compound  system  functional  remark  result
amorphous-phase InGaZnO4  O atom (bonded to 1 Ga and 2 Zn at 1.82 to 1.93 Å), defect-free, quenched sample 1  r2SCAN with semicore states  such values missed their lab check; a learned potential made the glass  quadrupole coupling C_Q of ¹⁷O 4.94 MHz
dissociation of adsorbed TiF3 into adsorbed TiF2 and F on the Si-terminated (111) surface of C54-phase TiSi2 with 8.8 preadsorbed Si atoms per nm²  1.36 nm² cell  RPBE//rev-vdW-DF2  -  activation barrier from the adsorbed reactant 0.58 eV; reverse activation barrier from the separately adsorbed products 0.56 eV; energy of the transition state less that on the clean surface, both relative to the gas 0.09 eV
35° (7 -9 2 13)/(-5 -1 6 17) asymmetric GB in hcp Ru  -  RPBE  not checked against measurements  grain boundary energy 2 J/m²
(2×1)-reconstructed Si(100) surface with each dimer atom capped by a single H  etch step (*Si)2(*SiH)SiH + NF2(g) → (*Si)2(*SiH)Si• + NHF2(g) (NF2• taking H), 1.18 nm² cell  RPBE//r2SCAN+rVV10  r2SCAN+rVV10 missed its lab check on barriers; semilocal DFT tends to lower or remove radicals' barriers  activation barrier (from the adsorbed state) 0.34 eV; transition-state energy (relative to the separated reactants) 0.50 eV; reverse barrier (from the adsorbed products) 0.20 eV; overall barrier (largest rise from any state to a later one, desorption included) 0.50 eV
electron-attachment-induced cleavage of vapor-phase ZnF(NH2) into neutral Zn(NH2) and the atomic fluorine anion  -  B2GP-PLYP-D3(BJ)//ωB97X-D3(BJ)  not checked against measurements  thermochemical threshold energy at 0 K 2.01 eV
surface reaction CH3CHO* + O* ⟶ CH3CO* + OH* on the Mo(110) slab  -  r2SCAN+rVV10//rev-vdW-DF2  not checked against measurements  reaction energy (each species adsorbed separately) 0.57 eV
layered hexagonal polymorph of AlN (kept unbuckled) with scandium on 33.3% of all metal sites and every other basal plane left dopant-free  stress-free, Al32Sc16N48 cell  HSE06 on r2SCAN+rVV10 geometries  this method missed its lab check  theoretical band gap (counting any defect levels) 3.37 eV
gas-phase dissociation tBuBr → CH3CBr(CH2)CH3 + H  parent molecule: tert-butyl bromide  r2SCAN-D4//ωB97X-D3(BJ)  not checked against measurements  bond dissociation energy at 0 K 3.97 eV